crystal & system & theory & remark & result \\
\hline
pristine Ru(0001) & reaction HfCp(NMe2)3 → C11H22HfN3* + H* (by C-H scission; HfCp(NMe2)3 = (cyclopentadienyl)tris(dimethylamido)hafnium) at a full inhibitor layer of benzotriazole (bound by benzotriazole → C6H5N3*; 1.9 per nm²), less one molecule per cell,, 1.57 nm² periodic slab, gas held at 10 Pa & transition-state theory on optB88-vdW//r2SCAN+rVV10 & not checked against measurements; a spectator ligand has slipped on or left its metal; with estimated vibrations & Arrhenius E$_a$ of the reaction from the adsorbed state at 250 °C 0.52 eV; log10 of the rate constant from the adsorbed state in s⁻¹ at 250 °C 8.1; base-10 logarithm of the reverse rate coefficient in s⁻¹ at 250 °C 6.8; base-10 logarithm of the reactive sticking coefficient, 250 °C -2.2 \\
bare Mo(110) & reaction Mo(NMe2)4 → C8H23MoN4* + H* (by C-H scission; Mo(NMe2)4 = tetrakis(dimethylamido)molybdenum) at a full inhibitor layer of acetic acid (bound by AcOH → C2H3O* + O* + ½ H2; 3.9 per nm²), 1.54 nm² cell, gas at 10 Pa & transition-state theory on rev-vdW-DF2//r2SCAN+rVV10 & not checked against measurements; an unconfirmed saddle; the adsorbed precursor is ionized, so this holds only at about one per cell; with estimated vibrations & Arrhenius E$_a$ of the reaction from the adsorbed state at 250 °C 1.15 eV; log10 of the rate constant from the adsorbed state in s⁻¹ at 250 °C -1.6 \\
amorphous SiO$_2$ surface bearing 4.1 OH groups per nm² & reaction [C4H10O2Si]H* + HfCl4 → [C4H10O2Si]HfCl3* + HCl at a full inhibitor layer of butyltrihydroxysilane (bound by Si(nBu)(OH)3 + H* → SiC4H11O2* + H2O; 2.8 per nm²), 1.45 nm² periodic slab, gas held at 10 Pa & transition-state theory on rev-vdW-DF2//r2SCAN+rVV10 & not checked against measurements; one patch of a glass that a learned potential made; the slab has a lower form; with estimated vibrations & Arrhenius E$_a$ of the reaction from the adsorbed state at 250 °C 0.71 eV; log10 of the rate constant from the adsorbed state in s⁻¹ at 250 °C 6.3; base-10 logarithm of the reverse rate coefficient in s⁻¹ at 250 °C 12.0; Arrhenius activation energy of the gaseous product's desorption step, 250 °C 0.27 eV; base-10 logarithm of the product desorption rate constant in s⁻¹ at 250 °C 13.0; base-10 logarithm of the reactive sticking coefficient, 250 °C 0.0 \\
pristine Cu(111) & reaction CHO2* + H2O → HCOOH + OH* at a full inhibitor layer of HCOOH (bound by HCOOH → CHO2* + ½ H2; 6.7 per nm²), 1.48 nm² periodic slab, gas held at 10 Pa & transition-state theory on r2SCAN+rVV10 & this method missed its lab check on layers' densities and losses; includes a rearrangement of the surface & Arrhenius E$_a$ of the reaction from the adsorbed state at 250 °C 0.39 eV; log10 of the frequency factor for reaction of the adsorbed molecule in s⁻¹ at 250 °C 13.3; log10 of the rate constant from the adsorbed state in s⁻¹ at 250 °C 9.5 \\
pristine Pt(111) & reaction Hf(MeCp)2Me2 → Hf(MeCp)Me2* + MeCp* (Hf(MeCp)2Me2 = dimethylbis(methylcyclopentadienyl)hafnium), 1.07 nm² periodic slab, gas held at 10 Pa & transition-state theory on r2SCAN+rVV10 & this method missed its lab check on sticking probabilities; a higher saddle may lie on the way; a lower, reacted state exists; crowded by its periodic images; its electronic state is in doubt; the saddle may be that of another motion & Arrhenius E$_a$ of the reaction from the adsorbed state at 250 °C 0.03 eV; log10 of the frequency factor for reaction of the adsorbed molecule in s⁻¹ at 250 °C 12.5; log10 of the rate constant from the adsorbed state in s⁻¹ at 250 °C 12.2; base-10 logarithm of the reverse rate coefficient in s⁻¹ at 250 °C -5.8; base-10 logarithm of the reactive sticking coefficient, 250 °C 0.0 \\
amorphous WO$_3$ with 4.1 OH/nm² (model of the native oxide on W) & reaction O-H* + Ru(EtCp)2 → O-Ru(EtCp)* + EtCpH (Ru(EtCp)2 = bis(ethylcyclopentadienyl)ruthenium), 1.46 nm² periodic slab, gas held at 10 Pa & transition-state theory on r2SCAN+rVV10 & this method missed its lab check on sticking probabilities; a lower path may exist; one patch of a glass that a learned potential made & Arrhenius E$_a$ of the reaction from the adsorbed state at 250 °C 1.03 eV; log10 of the frequency factor for reaction of the adsorbed molecule in s⁻¹ at 250 °C 12.8; log10 of the rate constant from the adsorbed state in s⁻¹ at 250 °C 2.8; base-10 logarithm of the reverse rate coefficient in s⁻¹ at 250 °C 10.8; base-10 logarithm of the reactive sticking coefficient, 250 °C -7.9 \\
amorphous MoO$_3$ with 4.1 × 10¹⁴ OH/cm² (model of Mo native oxide) & reaction O-H* + HfCl4 → O-HfCl3* + HCl at a full inhibitor layer of 3-hexyne (bound by hexyne + H* → C6H11*; 2.7 per nm²), less one molecule per cell,, 1.46 nm² periodic slab, gas held at 10 Pa & transition-state theory on HSE06-D3(BJ)//r2SCAN+rVV10 & not checked against measurements; a surface atom is drawn up, over an unknown barrier; from a constrained structure, not a true saddle; one patch of a glass that a learned potential made; the products lie above the transition state; with estimated vibrations & Arrhenius E$_a$ of the reaction from the adsorbed state at 250 °C 0.36 eV; log10 of the rate constant from the adsorbed state in s⁻¹ at 250 °C 9.6; base-10 logarithm of the reactive sticking coefficient, 250 °C -0.4 \\
amorphous HfO$_2$ surface bearing 6.7 OH groups per nm² & reaction C4H12NOSi* + H2 → C4H13NOSi + H* at a full inhibitor layer of bis(dimethylamino)dimethylsilane (bound by SiMe2(NMe2)2 + H* → SiC4H12N* + C2H7N; 1.7 per nm²), 1.19 nm² periodic slab, gas held at 10 Pa & transition-state theory on r2SCAN+rVV10 & this method missed its lab check on layers' densities and losses; one patch of a glass that a learned potential made & Arrhenius E$_a$ of the reaction from the adsorbed state at 250 °C 1.46 eV; log10 of the frequency factor for reaction of the adsorbed molecule in s⁻¹ at 250 °C 8.8; log10 of the rate constant from the adsorbed state in s⁻¹ at 250 °C -5.3; base-10 logarithm of the reverse rate coefficient in s⁻¹ at 250 °C 8.1; Arrhenius activation energy of the gaseous product's desorption step, 250 °C 1.51 eV; log10 A (s⁻¹) for desorption of the gaseous product at 250 °C 19.3 \\
amorphous Al2O3 with 7.2 OH per nm² & reaction O-H* + MoO2Cl2 → O-MoO2Cl* + HCl at a full inhibitor layer of benzotriazole (bound by benzotriazole + OH* → C6H4N3* + H2O; 3.6 per nm²), less one molecule per cell,, 1.11 nm² cell, gas at 10 Pa & transition-state theory on HSE06-D3(BJ)//r2SCAN+rVV10 & not checked against measurements; one patch of a glass that a learned potential made; the slab has a lower form; with estimated vibrations & Arrhenius E$_a$ of the reaction from the adsorbed state at 400 °C 0.99 eV; log10 of the rate constant from the adsorbed state in s⁻¹ at 400 °C 5.8; base-10 logarithm of the reverse rate coefficient in s⁻¹ at 400 °C 11.2; base-10 logarithm of the reactive sticking coefficient, 400 °C -2.5 \\
amorphous Si3N4 with 4.3 NH2 and 4.3 NH per nm² & reaction [C6H4N3]* + MoO2Cl2 → Cl* + [C6H4N3]MoO2Cl at a full inhibitor layer of benzotriazole (bound by benzotriazole + NH2* → C6H4N3* + NH3; 3.4 per nm²), 1.16 nm² cell, gas at 10 Pa & transition-state theory on r2SCAN+rVV10 & not checked against measurements; an unconfirmed saddle; its edge-sharing tetrahedra may be unusually reactive; one patch of a glass that a learned potential made; the slab has a lower form; with estimated vibrations & Arrhenius E$_a$ of the reaction from the adsorbed state at 400 °C 1.61 eV; log10 of the frequency factor for reaction of the adsorbed molecule in s⁻¹ at 400 °C 13.2; log10 of the rate constant from the adsorbed state in s⁻¹ at 400 °C 1.2; base-10 logarithm of the reverse rate coefficient in s⁻¹ at 400 °C 9.6; base-10 logarithm of the reactive sticking coefficient, 400 °C -10.5 \\
amorphous TiO$_2$ surface bearing 4.1 OH groups per nm² & reaction O-H* + RuCpEt(CO)2 → O-Ru(C5H5)(CO)2* + C2H6 (RuCpEt(CO)2 = dicarbonyl(cyclopentadienyl)(ethyl)ruthenium), 1.46 nm² periodic slab, gas held at 10 Pa & transition-state theory on r2SCAN+rVV10 & this method missed its lab check on sticking probabilities; one patch of a glass that a learned potential made & Arrhenius E$_a$ of the reaction from the adsorbed state at 250 °C 1.02 eV; log10 of the frequency factor for reaction of the adsorbed molecule in s⁻¹ at 250 °C 12.5; log10 of the rate constant from the adsorbed state in s⁻¹ at 250 °C 2.8; base-10 logarithm of the reverse rate coefficient in s⁻¹ at 250 °C -2.4; base-10 logarithm of the reactive sticking coefficient, 250 °C -7.0 \\
pristine W(110) & reaction [C2H5S]* + HfCl4 → Cl* + [C2H5S]HfCl3 at a full inhibitor layer of diethyl disulfide (bound by Et2S2 → 2 C2H5S*; 2.7 per nm²), 1.48 nm² periodic slab, gas held at 10 Pa & transition-state theory on rev-vdW-DF2//r2SCAN+rVV10 & not checked against measurements; from a constrained structure, not a true saddle; with estimated vibrations & Arrhenius E$_a$ of the reaction from the adsorbed state at 250 °C 0.68 eV; log10 of the rate constant from the adsorbed state in s⁻¹ at 250 °C 5.3; base-10 logarithm of the reverse rate coefficient in s⁻¹ at 250 °C 8.0; base-10 logarithm of the reactive sticking coefficient, 250 °C -8.2 \\